First-principles data

Q: What does CCSD(T)//ωB97X-D3(BJ) give for the gas-phase dissociative ionization e⁻ + GeCl2(NH2)2 → GeCl2(NH2)⁺ + NH2 + 2 e⁻ (remark: not checked against measurements)?
A: The thermochemical threshold energy at 0 K is 11.34 eV.

Q: What does B2GP-PLYP-D3(BJ)//ωB97X-D3(BJ) give for the gas-phase dissociative electron attachment e⁻ + GaMe2(CH2Ph) → GaMe(CH2Ph)⁻ + CH3 (remark: not checked against measurements)?
A: The thermochemical threshold energy at 0 K is 1.81 eV.

Q: What does r²SCAN-D4//ωB97X-D3(BJ) give for the dipolar dissociation (DD) channel e⁻ + CoClBr$_{2}$ → Cl⁻ + [CoBr$_{2}$]⁺ + e⁻ (gas phase) (remark: not checked against measurements; a ground state's spin is unsure)?
A: The thermochemical threshold energy at 0 K is 8.56 eV.

Q: What does B2GP-PLYP-D3(BJ)//ωB97X-D3(BJ) give for the reaction SiClBr(g) + e⁻ → SiCl⁻(g) + Br(g) (remark: not checked against measurements)?
A: The thermochemical threshold energy at 0 K is 2.53 eV.

Q: What does r²SCAN-D4//ωB97X-D3(BJ) give for the gas-phase DEA pathway from NbO(OH)3 to the fragment anion OH⁻ and its neutral counterpart NbO(OH)2 (remark: not checked against measurements)?
A: The thermochemical threshold energy at 0 K is 3.47 eV.

Q: What does r²SCAN-D4//ωB97X-D3(BJ) give for the gas-phase dissociative electron attachment e⁻ + SnCl4(NMe3) → SnCl4⁻ + NMe3 (remark: not checked against measurements)?
A: The thermochemical threshold energy at 0 K is -1.79 eV.

Task: estimate the r²SCAN-D4//ωB97X-D3(BJ) result for the gas-phase ion-pair formation e⁻ + n-C3F7OCH3 → C2F5⁻ + CH3OCF2⁺ + e⁻ (parent molecule: heptafluoropropyl methyl ether) (remark: not checked against measurements).
Answer: thermochemical threshold energy at 0 K 9.23 eV

Task: estimate the B2GP-PLYP-D3(BJ)//ωB97X-D3(BJ) result for the gas-phase dissociative ionization e⁻ + IrCp(NCMe) → Ir(NCMe)⁺ + Cp + 2 e⁻ (NCMe: acetonitrile) (remark: not checked against measurements).
Answer: thermochemical threshold energy at 0 K 10.61 eV